When LaLuP2 (R-3m) (ordering with P2/m symmetry, 50% of pairs unlike) is calculated with WC (remark: doubtful: it includes the strain energy of another functional's geometry), the ΔE relative to the R-3m configuration is -0.040 meV atom⁻¹.

When SrScS2 (P4/mmm) is calculated with AM05 (remark: doubtful: it includes the strain energy of another functional's geometry), the ΔE relative to the R-3m configuration is 157.8 meV atom⁻¹.

When Sc2AsSb (P4/mmm) (ordering with P2/m symmetry, 67% of pairs unlike) is calculated with DFT-HSE06 (remark: doubtful: it includes the strain energy of another functional's geometry), the ΔE relative to the R-3m configuration is 48.63 meV atom⁻¹.

We ran HSE12s on TiAg (P4/mmm) (remark: doubtful: it includes the strain energy of another functional's geometry) and found that its ΔE relative to the R-3m configuration is -53.19 meV atom⁻¹.

We ran RPA@r2SCAN on Y2SbTe (P4/mmm) and found that its ΔE relative to the R-3m configuration is -5.984 meV atom⁻¹.

We ran SevenNet-0 (machine-learned potential) on Zr3TaSe8 (C2/m) (remark: doubtful: it includes the strain energy of another functional's geometry) and found that its ΔE relative to the R-3m configuration is 0.371 meV atom⁻¹.

When LaTlS2 (P2/m) (ordering with P2/m symmetry, 67% of pairs unlike) is calculated with DFT-HSE06 (remark: doubtful: it includes the strain energy of another functional's geometry), the ΔE relative to the R-3m configuration is 230.8 meV atom⁻¹.

When CuInSe2 (Cmmm) (ordering with P2/m symmetry, 67% of pairs unlike) is calculated with vdW-DF-C09 (remark: doubtful: it includes the strain energy of another functional's geometry), the ΔE relative to the R-3m configuration is 41.35 meV atom⁻¹.

We ran AM05 on Hf3ZrC2 (C2/m) (remark: doubtful: it includes the strain energy of another functional's geometry) and found that its ΔE relative to the R-3m configuration is 0.111 meV atom⁻¹.

When InGeTe2 (P4/mmm) is calculated with RPA@r2SCAN, the ΔE relative to the R-3m configuration is 11.52 meV atom⁻¹.

We ran EAM (force field) on PdAu (Imma) and found that its ΔE relative to the R-3m configuration is -5.213 meV atom⁻¹.

We ran GFN1-xTB (tight binding) on Pb4STe3 (R-3m) (ordering with R3m symmetry, 25% of pairs unlike) (remark: doubtful: it includes the strain energy of another functional's geometry) and found that its ΔE relative to the R-3m configuration is 0.153 meV atom⁻¹.

When InSbTe2 (P4/mmm) is calculated with RPA@r2SCAN, the ΔE relative to the R-3m configuration is 2.489 meV atom⁻¹.

We ran PET-OMat-S (machine-learned potential) on Ba4AgAu2Bi (R3m) (R3m order with 25% unlike pairs) and found that its ΔE relative to the R-3m configuration is -0.815 meV atom⁻¹.

When Sr2BiI (R-3m) (ordering with P2/m symmetry, 50% of pairs unlike) is calculated with RPA@r2SCAN, the ΔE relative to the R-3m configuration is -0.172 meV atom⁻¹.

We ran HISS on IrCo2AgAl4 (C2) (remark: doubtful: it includes the strain energy of another functional's geometry) and found that its ΔE relative to the R-3m configuration is -23.17 meV atom⁻¹.

We ran RPA@r2SCAN on La2AsSb (P4/mmm) (remark: doubtful: it includes the strain energy of another functional's geometry) and found that its ΔE relative to the R-3m configuration is 26.02 meV atom⁻¹.

We ran DFT-r2SCAN on CdSn3Se4 (R-3m) (ordering with R3m symmetry, 25% of pairs unlike) and found that its ΔE relative to the R-3m configuration is 0.347 meV atom⁻¹.

We ran CHGNet 0.3.0 (machine-learned potential) on Pt3PdSe8 (P2/m) (remark: doubtful: it includes the strain energy of another functional's geometry) and found that its ΔE relative to the R-3m configuration is 2.441 meV atom⁻¹.

When SnGeSe2 (P4/mmm) is calculated with OFR2, the ΔE relative to the R-3m configuration is 26.35 meV atom⁻¹.

When CaGeTe2 (Fd-3m) is calculated with DFT-HSE06, the ΔE relative to the R-3m configuration is 0.664 meV atom⁻¹.

When Cs4AsI (Imma) is calculated with DFT-r2SCAN, the ΔE relative to the R-3m configuration is -5.862 meV atom⁻¹.

When CaHfN2 (R-3m) (P2/m atomic arrangement) is calculated with DFT-r2SCAN, the ΔE relative to the R-3m configuration is -0.001 meV atom⁻¹.

When HfTi2Cr2N5 (R3m) (R3m order with 10% unlike pairs) is calculated with MACE-MPA-0 (machine-learned potential) (remark: not the ground state), the ΔE relative to the R-3m configuration is 10.10 meV atom⁻¹.